DFT results

At the HSE06 level, the (010) surface of Ba2GeSe4 [P21/m] (ending in Se over Ba2GeSe2, from the bulk band edges) shows an electron affinity (EA) of 3.51 eV. At the HSE06 level, the (1 0 0) facet of monoclinic HfSe3 [P21/m] (Se-terminated, with Se and Hf beneath, from the bulk band edges) shows an electron affinity (EA) of 4.48 eV. At the HSE06 level, the (0 0 1) facet of triclinic Rb2LiNbS4 [P-1] (Rb-terminated, with S beneath, from the bulk band edges) shows an electron affinity (EA) of 1.74 eV. At the HSE06 level, the (100) surface of CsNH2SO3 [P21/c] (ending in O over Cs, from the bulk band edges) shows an electron affinity (EA) of 0.29 eV. At the r²SCAN+rVV10 level, the (10-14) facet of rhombohedral TlLuSe2 [R-3m] (Se-terminated, with TlLu beneath, from the bulk band edges) shows an electron affinity (EA) of 2.96 eV. According to r2SCAN, the (0 1 0) facet of orthorhombic BaCuF4 [Cmc21] (F-terminated, with F and Ba beneath, from the bulk band edges) has an electron affinity (EA) of 4.95 eV. According to r2SCAN, the (0 1 -1) facet of triclinic In4Sn3O12 [P1] (O-terminated, with O and 3 O beneath, from the bulk band edges) has an electron affinity (EA) of 5.48 eV. At the r2SCAN level, the (0 0 1) facet of orthorhombic CaC2O4 [Pmna] (CaO-terminated, with 2 O beneath, from the bulk band edges) shows an electron affinity (EA) of 2.06 eV. At the r²SCAN+rVV10 level, the (1 1 0) facet of monoclinic Cu2Ga2Te3Se [C2] (Cu-terminated, with Te beneath, from the bulk band edges) shows an electron affinity (EA) of 4.15 eV. According to r2SCAN, the (0 1 0) facet of monoclinic NaNd2IrO6 [P21/c] (O-terminated, with O beneath, from the bulk band edges) (remark: 4f levels left out) has an electron affinity (EA) of 4.33 eV. According to r2SCAN, the (11-20) facet of trigonal ordered Ga0.5Al0.5N [P3m1] (GaAlN2-terminated, with GaAlN2 beneath, from the bulk band edges) has an electron affinity (EA) of 2.66 eV. According to r2SCAN, the (1 0 2) facet of tetragonal BiCuOSe [P4/nmm] (CuO-terminated, with Se beneath, from the bulk band edges) has an electron affinity (EA) of 3.93 eV. At the r2SCAN level, the (0 2 3) facet of alpha-PbO2-type SnO2 (terminated by Sn0.25O0.5 (out of SnO2), with Sn0.75O1.5 (out of SnO2) and SnO2 beneath, from the bulk band edges) shows an electron affinity (EA) of 5.53 eV. As measured, SnO2 (P42/mnm) has an electron affinity of 4.8 eV. At the HSE06 level, the (1 0 0) facet of tetragonal Sr2ZnWO6 [I4/m] (O-terminated, with O beneath, from the bulk band edges) shows an electron affinity (EA) of 2.79 eV. At the HSE06 level, the (0 1 0) facet of orthorhombic RbPSe6 [Pca21] (Se-terminated, with Se and 2 Se beneath, from the bulk band edges) shows an electron affinity (EA) of 3.41 eV. According to r²SCAN+U, the (0 1 0) facet of orthorhombic Ba4Mn3O10 [Cmce] (BaO-terminated, with Mn beneath, from the bulk band edges) has an electron affinity (EA) of 1.42 eV. At the r2SCAN level, the (1 1 0) facet of Aurivillius-phase SrBi2Nb2O9 [Cmc21] (O-terminated, with Bi, O and NbO beneath, from the bulk band edges) shows an electron affinity (EA) of 3.96 eV. According to HSE06, the (1 0 -1) facet of monoclinic NaCr3O8 [C2/m] (terminated by 2 O, with 2 O and Cr beneath, from the bulk band edges) has an electron affinity (EA) of 5.24 eV. At the r2SCAN level, the (1 1 0) facet of titanite (CaTiSiO5) [C2/c] (O-terminated, with CaSiO beneath, from the bulk band edges) shows an electron affinity (EA) of 4.50 eV. At the r²SCAN+U level, the (0 1 1) facet of orthorhombic Zn2Ni11O13 [Immm] (terminated by half a layer of Ni, with O, Ni, O, Zn, O, Ni, O, Ni, O, Ni, O and Ni beneath, from the bulk band edges) shows an electron affinity (EA) of 2.18 eV. At the HSE06 level, the (2 0 -1) facet of monoclinic GeAs [C2/m] (As-terminated, with 2 As beneath, from the bulk band edges) shows an electron affinity (EA) of 3.93 eV. According to HSE06, the (0 1 3) facet of orthorhombic Ba4TeSe2S [Imma] (terminated by half a layer of Ba, with Se3S beneath, from the bulk band edges) has an electron affinity (EA) of 1.46 eV. According to HSE06, the (1 1 1) facet of cubic Sr2Si (Sr-terminated, with Si beneath, from the bulk band edges) has an electron affinity (EA) of 1.82 eV. According to r²SCAN+rVV10, the (100) surface of Cd4Te3Se [P-43m] (ending in half a plane of Cd over TeSe, from the bulk band edges) has an electron affinity (EA) of 4.38 eV. According to HSE06, the (10-11) surface of Gd3ScO6 [R-3] (ending in half a plane of Gd over O, from the bulk band edges) has an electron affinity (EA) of 0.06 eV. At the HSE06 level, the (0 1 1) facet of triclinic Na2Cr2O7 [P-1] (terminated by half a layer of O, with O, Cr, half a layer of O and Na2CrO3 beneath, from the bulk band edges) shows an electron affinity (EA) of 4.94 eV. According to HSE06, the (0 1 0) facet of triclinic C7H8CuIN2O [P-1] (terminated by H (out of CH), with 2 H, C, H, CO, C, CNH2, C, C (out of CH) and CH beneath, from the bulk band edges) has an electron affinity (EA) of 1.80 eV. According to HSE06, the (1 0 1) facet of tetragonal Ga2GeSe [I-42d] (terminated by half a layer of Ga, with Ge beneath, from the bulk band edges) has an electron affinity (EA) of 3.81 eV. At the HSE06 level, the (0 1 0) facet of α-AgF2 [Pbca] (F-terminated, with Ag beneath, from the bulk band edges) shows an electron affinity (EA) of 6.55 eV. According to HSE06, the (0 0 1) facet of triclinic ordered Ge0.3125Si0.6875 [P1] (Si-terminated, with Ge, Si and Ge beneath, from the bulk band edges) has an electron affinity (EA) of 3.91 eV. According to r²SCAN+U, the (0 0 1) facet of hausmannite (Mn3O4) (terminated by half a layer of Mn, with Mn2O4 beneath, from the bulk band edges) has an electron affinity (EA) of 3.95 eV. According to HSE06, the (1 1 1) facet of half-Heusler YNiBi (Bi-terminated, with Ni beneath, from the bulk band edges) has an electron affinity (EA) of 4.45 eV.